At the r2SCAN+rVV10 level, Mg2SrN2 (P-3m1, no. 164) shows a total magnetic moment per atom of 0.00 μB/atom.
At the r2SCAN+rVV10 level, Nb5Se8 (C2/m, no. 12) shows a computed VBM–CBM gap of 0.00 eV.
At the DFT-r2SCAN level, Al9Co2Nb8 (P-6m2, no. 187) shows a mean atomic volume of 15.5 Å3/atom.
According to DFT-r2SCAN, CdHg2MgGe2Si2P8 (P1, no. 1) has a density ρ of 4.71 g/cc, an energy relative to the most stable decomposition products of 23 meV/atom and an atomisation energy per atom of 3.20 eV per atom.
At the DFT-r2SCAN level, HfAl2Ga3La3O14 (P321, no. 150) shows a density ρ of 5.93 g/cc, an energy relative to the most stable decomposition products of 24 meV/atom and an atomisation energy per atom of 6.35 eV per atom.
At the HSEsol level, Be7ZnCu15RbGe8Te32 (P1, no. 1) shows an E_form of -0.24 eV per atom.
At the DFT-r2SCAN level, Mg5Hg3 (P63/mcm) shows an E_form of -0.23 eV per atom. In the lab, it shows a formation enthalpy of -0.281 eV/atom (298 K, Knudsen effusion mass spectrometry).
At the a switching path (energies and Berry phases in r2SCAN) level, Zr4Ca3SrO12 (R3, no. 146) shows an intrinsic coercive field of 5.9 MV/cm.
According to DFT-r2SCAN, Hf2LuO5I (P21/c, no. 14) has a r2SCAN high-frequency relative permittivity of 4.52.
At the DFT-r2SCAN level, the (110) surface plane of vanadium monosulfide (P63/mmc, no. 194) shows a surface energy σ of 1.22 J/m^2.
At the DFT-HSE06 level, Zn4MgO5 (Cmc21, no. 36) shows an E_form of -1.78 eV per atom.
According to DFT-r2SCAN, GdCu11P4O16 (Pm, no. 6) has a mean atomic volume of 12.6 Å3/atom.
At the DFT-r2SCAN level, Nb8KO14 (Pbam, no. 55) shows an E_form of -2.67 eV per atom.
According to r2SCAN+U ΔSCF, scaled to measurement, CaMg2N2 (P-3m1) has an estimated lowest 4f→5d absorption energy of Ce³⁺ of 1.92 eV.
According to HSEsol, Sn3CaO7 (P-1, no. 2) has a mean atomic volume of 11.7 Å3/atom.
At the r2SCAN+rVV10 level, CdHfB (P-3m1, no. 164) shows a modulus of rigidity (G) of 63 GPa and an elastic modulus of 163 GPa.
According to DFT-r2SCAN, Ta2C (Pbcn) has a computed VBM–CBM gap of 0.00 eV. As measured, Ta2C (hexagonal) has a band gap of 0 eV (metallic, no gap).
According to DFT-r2SCAN, GeS (P-421m) has a density ρ of 3.61 g/cc and an atomisation energy per atom of 3.61 eV per atom. In experiments on GeS (Pnma), the cohesive energy is 715 kJ/mol (heats of formation). In experiments on GeS (amorphous), the density is 3.31 g/cm³ (red-brown form, specific gravity).
According to DFT-r2SCAN, the (103) surface plane of chromium disilicide (I4/mmm, no. 139) (no spin) has a surface energy σ of 2.48 J/m^2.
According to r2SCAN+U, Sr16BeCr7W8O48 (C2) has a total magnetic moment per atom of 0.17 μB/atom.
At the DFT-r2SCAN level, Gd2NH (R-3m, no. 166) shows a modulus of rigidity (G) of 32 GPa and an elastic modulus of 87 GPa.
At the r2SCAN+U level, CuNa3F6 (R-3, no. 148) shows a density ρ of 3.34 g/cc and an energy relative to the most stable decomposition products of 16 meV/atom.
At the DFT-r2SCAN level, OsCr7Pb8O32 (P1, no. 1) shows a total magnetic moment per atom of 0.00 μB/atom.
At the DFT-r2SCAN level, Ga3PtAc (I4mm, no. 107) shows a total magnetic moment per atom of 0.00 μB/atom.
At the DFT-r2SCAN level, NiIn (Cmcm) shows a density ρ of 9.10 g/cc, an atomisation energy per atom of 3.58 eV per atom and a density of states at the Fermi level of 0.526 per eV per atom.
At the DFT-HSE06 level, Re3Mo3InTe6Se2 (R3, no. 146) shows a computed Eg (direct) of 1.14 eV and a computed band-gap energy (incl. SOC) of 1.02 eV.
According to r2SCAN+rVV10, the (010) surface plane of GdCe2Rb5S8 (C2/m, no. 12) (remark: may be polar) has a surface energy σ of 0.53 J/m^2.
At the DFT-HSE06 level, lead aluminate (Pna21, no. 33) shows a computed VBM–CBM gap of 4.74 eV.
According to DFT-r2SCAN, AuPdSb3 (Pm, no. 6) has an E_form of -0.10 eV per atom.
At the DFT-HSE06 level, TlSbO3 (R-3, no. 148) shows a computed Eg (direct) of 3.39 eV.
According to r2SCAN+rVV10, Y3LuS6 (P21/m, no. 11) has a density ρ of 5.00 g/cc, an energy relative to the most stable decomposition products of 10 meV/atom and an atomisation energy per atom of 6.00 eV per atom.
According to the study of a defect (r2SCAN+rVV10, against HSE06's band edges), interstitial H in Ag2HgSnSeS3 (Cm) has an E_f(defect) at EF = (EV + EC)/2 for the most favorable chemical potentials of 0.79 eV.